compound; symmetry; method; density of states within about 0.2 eV of the Fermi level [states/eV per atom]
SrMgAg2Au3; C2, #5; N12; 0.339